When the reaction CH3OH* + Cl* → CH3O* + HCl* on Ru(0001) is calculated with harmonic transition-state theory on RPBE//rev-vdW-DF2 (remark: only an estimate, as no saddle converged), the lg(k<sub>f</sub>/s⁻¹) at 200 °C, site-normalised, unit coverages is -1.6, the lg(k<sub>f</sub>/s⁻¹) at 300 °C, site-normalised, unit coverages is 1.1, the lg(k<sub>f</sub>/s⁻¹) at 400 °C, site-normalised, unit coverages is 3.0 and the log10 of the reverse reaction rate per site in s⁻¹ at unit coverages and 300 °C is 11.0.
We ran harmonic transition-state theory on rev-vdW-DF2 on Mo(NH)I* → MoNI* + H* on the Mo/N-terminated β-Mo<sub>2</sub>N(001) surface (remark: this method missed its lab check on barriers; the program warned about an electronic state) and found that its 200 °C forward rate constant, log10(k/s⁻¹) is 3.2, its 300 °C forward rate constant, log10(k/s⁻¹) is 4.9, its 400 °C forward rate constant, log10(k/s⁻¹) is 6.1 and its log10 of the reverse reaction rate per site in s⁻¹ at unit coverages and 300 °C is 3.3.
When SiHF<sub>2</sub>_ad → SiF<sub>2</sub>_ad + H_ad on PtSi (011) (Si-terminated, axes b < a < c) is calculated with harmonic transition-state theory on r²SCAN+rVV10//rev-vdW-DF2 (remark: the same calculation in rev-vdW-DF2 missed its lab check on barriers), the 200 °C forward rate constant, log10(k/s⁻¹) is 7.3, the 300 °C forward rate constant, log10(k/s⁻¹) is 8.1, the 400 °C forward rate constant, log10(k/s⁻¹) is 8.7 and the log10 of the reverse reaction rate per site in s⁻¹ at unit coverages and 300 °C is 5.2.
When the reaction CNH2* → CNH* + H* on W(110) is calculated with harmonic transition-state theory on r²SCAN+rVV10//rev-vdW-DF2 (remark: the same calculation in rev-vdW-DF2 missed its lab check on barriers), the 200 °C forward rate constant, log10(k/s⁻¹) is 3.1, the 300 °C forward rate constant, log10(k/s⁻¹) is 5.0, the 400 °C forward rate constant, log10(k/s⁻¹) is 6.3 and the log10 of the reverse reaction rate per site in s⁻¹ at unit coverages and 300 °C is -3.4.
When the reaction C2* → 2 C* on Sc/Si-terminated ScSi(010) (axes c < a < b) is calculated with harmonic transition-state theory on RPBE//rev-vdW-DF2, the 200 °C forward rate constant, log10(k/s⁻¹) is -13.9, the 300 °C forward rate constant, log10(k/s⁻¹) is -9.2, the 400 °C forward rate constant, log10(k/s⁻¹) is -5.9 and the log10 of the reverse reaction rate per site in s⁻¹ at unit coverages and 300 °C is 5.1.
We ran harmonic transition-state theory on rev-vdW-DF2 on Al(N(CH<sub>3</sub>)<sub>2</sub>)3 + IrCl(CO)<sub>3</sub> → Al(N(CH<sub>3</sub>)<sub>2</sub>)3Cl + Ir(CO)<sub>3</sub> (all species adsorbed, IrAl(110), Al/Ir termination) (remark: this method missed its lab check on barriers; a much lower path may exist) and found that its lg(k<sub>f</sub>/s⁻¹) at 200 °C, site-normalised, unit coverages is -2.2, its lg(k<sub>f</sub>/s⁻¹) at 300 °C, site-normalised, unit coverages is 0.2, its lg(k<sub>f</sub>/s⁻¹) at 400 °C, site-normalised, unit coverages is 1.8 and its log10 of the reverse reaction rate per site in s⁻¹ at unit coverages and 300 °C is -2.4.
When the surface reaction CH<sub>3</sub>CH(CH<sub>2</sub>)NCHCNC(CH<sub>2</sub>)CH<sub>2</sub>(a) → CH<sub>3</sub>CH(CH<sub>2</sub>)NCHCNCCH<sub>2</sub>(a) + CH<sub>2</sub>(a) over Ni-terminated Ni<sub>2</sub>Si(100) (δ phase, axes b < a < c) is calculated with harmonic transition-state theory on RPBE//rev-vdW-DF2, the 200 °C forward rate constant, log10(k/s⁻¹) is -1.0, the 300 °C forward rate constant, log10(k/s⁻¹) is 1.4, the 400 °C forward rate constant, log10(k/s⁻¹) is 3.0 and the log10 of the reverse reaction rate per site in s⁻¹ at unit coverages and 300 °C is 6.5.
When the reaction acac* → CH3C(O)CHC(CH2)O* + H* on Si-terminated MnP-type RhSi(011) (axes b < a < c) (acac: acetylacetonate) is calculated with harmonic transition-state theory on r²SCAN+rVV10//rev-vdW-DF2 (remark: the same calculation in rev-vdW-DF2 missed its lab check on barriers), the 200 °C forward rate constant, log10(k/s⁻¹) is 8.7, the 300 °C forward rate constant, log10(k/s⁻¹) is 9.6, the 400 °C forward rate constant, log10(k/s⁻¹) is 10.2 and the log10 of the reverse reaction rate per site in s⁻¹ at unit coverages and 300 °C is 6.1.
We ran harmonic transition-state theory on r²SCAN+rVV10//rev-vdW-DF2 on the reaction Ta(N(CH3)2)(NH)* → Ta(N(CH3)2)N* + H* on N-terminated ε-TaN(10-11) (remark: the same calculation in rev-vdW-DF2 missed its lab check on barriers) and found that its 200 °C forward rate constant, log10(k/s⁻¹) is 7.2, its 300 °C forward rate constant, log10(k/s⁻¹) is 8.4, its 400 °C forward rate constant, log10(k/s⁻¹) is 9.2 and its log10 of the reverse reaction rate per site in s⁻¹ at unit coverages and 300 °C is -0.2.
When the elementary step *ZnCl + *H → *Zn + *HCl over Co(0001) is calculated with harmonic transition-state theory on r²SCAN+rVV10//rev-vdW-DF2 (remark: the same calculation in rev-vdW-DF2 missed its lab check on barriers; probably too high; only an estimate, as no saddle converged), the lg(k<sub>f</sub>/s⁻¹) at 200 °C, site-normalised, unit coverages is -7.5, the lg(k<sub>f</sub>/s⁻¹) at 300 °C, site-normalised, unit coverages is -3.5, the lg(k<sub>f</sub>/s⁻¹) at 400 °C, site-normalised, unit coverages is -0.8 and the log10 of the reverse reaction rate per site in s⁻¹ at unit coverages and 300 °C is 10.9.
When bond scission in CCHCHC* to give CHCHC* and a carbon adatom on Ir(111) with a pre-existing oxygen adlayer of 3.9 atoms per nm² (periodic surface cell of 1.03 square nanometres) is calculated with harmonic transition-state theory on rev-vdW-DF2 (remark: this method missed its lab check on clean surfaces' barriers), the 200 °C forward rate constant, log10(k/s⁻¹) is -4.7, the 300 °C forward rate constant, log10(k/s⁻¹) is -1.5, the 400 °C forward rate constant, log10(k/s⁻¹) is 0.7 and the log10 of the reverse reaction rate per site in s⁻¹ at unit coverages and 300 °C is 5.8.
When the reaction Co(acac)3* → Co(acac)2* + acac* on Al/Co-terminated CoAl(110) (acac: acetylacetonate) is calculated with harmonic transition-state theory on optB88-vdW//rev-vdW-DF2 (remark: the same calculation in rev-vdW-DF2 missed its lab check on barriers; DFT didn't follow the whole path), the 200 °C forward rate constant, log10(k/s⁻¹) is 10.6, the 300 °C forward rate constant, log10(k/s⁻¹) is 11.1, the 400 °C forward rate constant, log10(k/s⁻¹) is 11.5, the log10 of the reverse reaction rate per site in s⁻¹ at unit coverages and 300 °C is 0.8 and the log10 of the reactive uptake coefficient per gas-surface collision at T = 300 °C is 0.0.
We ran harmonic transition-state theory on optB88-vdW//rev-vdW-DF2 on the reaction W((CH3)3CN)2(N(CH3)2)* → W((CH3)3CN)2* + N(CH3)2* on Si-terminated tetragonal WSi2(112) (remark: the same calculation in rev-vdW-DF2 missed its lab check on barriers; the barrier may be too low, as DFT didn't follow the whole path) and found that its 200 °C forward rate constant, log10(k/s⁻¹) is 10.8, its 300 °C forward rate constant, log10(k/s⁻¹) is 11.3, its 400 °C forward rate constant, log10(k/s⁻¹) is 11.7 and its log10 of the reverse reaction rate per site in s⁻¹ at unit coverages and 300 °C is 3.2.
When the reaction Cu(iPr-amd)* → Cu* + iPr-amd* on Al-terminated θ-CuAl2(001) precovered with 6.6 CH3 per nm² (1.83 nm² cell, iPr-amd: N,N'-diisopropylacetamidinate) is calculated with harmonic transition-state theory on rev-vdW-DF2 (remark: this method missed its lab check on clean surfaces' barriers; the surface itself rearranges; the layer rearranges into a higher form than its reference, and a lower one may exist; may be too fast, as any rise to the separated fragments isn't counted), the 200 °C forward rate constant, log10(k/s⁻¹) is -0.6, the 300 °C forward rate constant, log10(k/s⁻¹) is 1.8, the 400 °C forward rate constant, log10(k/s⁻¹) is 3.4 and the log10 of the probability of reaction per impinging gas molecule at 300 °C, provided the layer does not block it is 0.0.
When the elementary step NbBr<sub>5</sub>* + SiCl<sub>3</sub>* → NbBr<sub>4</sub>* + SiBrCl<sub>3</sub>* on Si-terminated NbSi<sub>2</sub>(10-12) is calculated with harmonic transition-state theory on rev-vdW-DF2 (remark: this method missed its lab check on barriers; further bonds break past the saddle), the lg(k<sub>f</sub>/s⁻¹) at 200 °C, site-normalised, unit coverages is 1.1, the lg(k<sub>f</sub>/s⁻¹) at 300 °C, site-normalised, unit coverages is 3.1, the lg(k<sub>f</sub>/s⁻¹) at 400 °C, site-normalised, unit coverages is 4.5 and the log10 of the reverse reaction rate per site in s⁻¹ at unit coverages and 300 °C is 5.8.
When the reaction Rh(CH2CHCHCH2)(Cp)* → Rh(cyclo[CCHCHCHCH])(CH2CHCHCH2)* + H* on Rh(211) is calculated with harmonic transition-state theory on RPBE//rev-vdW-DF2, the 200 °C forward rate constant, log10(k/s⁻¹) is 7.6, the 300 °C forward rate constant, log10(k/s⁻¹) is 8.5, the 400 °C forward rate constant, log10(k/s⁻¹) is 9.2, the log10 of the reverse reaction rate per site in s⁻¹ at unit coverages and 300 °C is -1.1 and the log10 of the reactive uptake coefficient per gas-surface collision at T = 300 °C is 0.0.
When cyclo[CCCCHCHCH]* → CCHCHCHCC* on Mo(321) is calculated with harmonic transition-state theory on RPBE//rev-vdW-DF2 (remark: the barrier may be too low, as DFT didn't follow the whole path), the 200 °C forward rate constant, log10(k/s⁻¹) is 7.5, the 300 °C forward rate constant, log10(k/s⁻¹) is 8.5, the 400 °C forward rate constant, log10(k/s⁻¹) is 9.2 and the base-10 logarithm of the reverse reaction rate constant in s⁻¹ at 300 °C is 0.6.
When *AlH<sub>3</sub>F → *AlH<sub>3</sub> + *F on the Al/Rh-terminated RhAl(110) facet is calculated with harmonic transition-state theory on rev-vdW-DF2 (remark: this method missed its lab check on barriers), the 200 °C forward rate constant, log10(k/s⁻¹) is 0.8, the 300 °C forward rate constant, log10(k/s⁻¹) is 3.0, the 400 °C forward rate constant, log10(k/s⁻¹) is 4.6 and the log10 of the reverse reaction rate per site in s⁻¹ at unit coverages and 300 °C is 10.0.
When the reaction Ti(N(CH3)2)* + H* → Ti* + HN(CH3)2* on Si-terminated C49-TiSi2(021) (axes a < c < b) is calculated with harmonic transition-state theory on r²SCAN+rVV10//rev-vdW-DF2 (remark: the same calculation in rev-vdW-DF2 missed its lab check on barriers), the lg(k<sub>f</sub>/s⁻¹) at 200 °C, site-normalised, unit coverages is -10.6, the lg(k<sub>f</sub>/s⁻¹) at 300 °C, site-normalised, unit coverages is -6.7, the lg(k<sub>f</sub>/s⁻¹) at 400 °C, site-normalised, unit coverages is -4.0 and the log10 of the reverse reaction rate per site in s⁻¹ at unit coverages and 300 °C is 2.6.
When the reaction Ru(C2H5)Cl(CO)3* + H* → RuCl(CO)3* + C2H6* on Al-terminated RuAl(100) is calculated with harmonic transition-state theory on optB88-vdW//rev-vdW-DF2 (remark: the same calculation in rev-vdW-DF2 missed its lab check on barriers; a much lower path may exist), the lg(k<sub>f</sub>/s⁻¹) at 200 °C, site-normalised, unit coverages is -5.0, the lg(k<sub>f</sub>/s⁻¹) at 300 °C, site-normalised, unit coverages is -1.9, the lg(k<sub>f</sub>/s⁻¹) at 400 °C, site-normalised, unit coverages is 0.2 and the log10 of the reverse reaction rate per site in s⁻¹ at unit coverages and 300 °C is -9.4.
When the reaction Al(CH3CH(CH2)CH3)3Br* + ScBr2* → Al(CH3CH(CH2)CH3)2Br* + Sc(CH3CH(CH2)CH3)Br2* on Al/Sc-terminated Al3Sc(111) is calculated with harmonic transition-state theory on rev-vdW-DF2 (remark: this method missed its lab check on barriers; the saddle is only one stage's, and another may be higher; DFT didn't follow the whole path), the lg(k<sub>f</sub>/s⁻¹) at 200 °C, site-normalised, unit coverages is 6.5, the lg(k<sub>f</sub>/s⁻¹) at 300 °C, site-normalised, unit coverages is 7.8, the lg(k<sub>f</sub>/s⁻¹) at 400 °C, site-normalised, unit coverages is 8.6 and the log10 of the reverse reaction rate per site in s⁻¹ at unit coverages and 300 °C is 0.8.
When the elementary step NiCl<sub>2</sub>* + SiCl<sub>3</sub>* → NiCl* + SiCl<sub>4</sub>* on Si-terminated NiSi<sub>2</sub>(111) is calculated with harmonic transition-state theory on rev-vdW-DF2 (remark: this method missed its lab check on barriers; a lower minimum lies just before the saddle; only an estimate, as no saddle converged; further bonds break past the saddle), the lg(k<sub>f</sub>/s⁻¹) at 200 °C, site-normalised, unit coverages is 5.3, the lg(k<sub>f</sub>/s⁻¹) at 300 °C, site-normalised, unit coverages is 6.4 and the lg(k<sub>f</sub>/s⁻¹) at 400 °C, site-normalised, unit coverages is 7.1.
We ran harmonic transition-state theory on rev-vdW-DF2 on SiBrCH₃* → SiCH₃* + Br* on the Si-terminated tetragonal MoSi₂(112) surface (remark: this method missed its lab check on barriers) and found that its 200 °C forward rate constant, log10(k/s⁻¹) is 10.3, its 300 °C forward rate constant, log10(k/s⁻¹) is 10.7 and its 400 °C forward rate constant, log10(k/s⁻¹) is 10.9.
We ran harmonic transition-state theory on rev-vdW-DF2 on the reaction Ti(C₂H₅)I₃* → TiI₃* + C₂H₅* on Al-terminated γ-TiAl(110) (remark: this method missed its lab check on barriers) and found that its 200 °C forward rate constant, log10(k/s⁻¹) is 8.6, its 300 °C forward rate constant, log10(k/s⁻¹) is 9.4, its 400 °C forward rate constant, log10(k/s⁻¹) is 10.0 and its log10 of the reverse reaction rate per site in s⁻¹ at unit coverages and 300 °C is 9.2.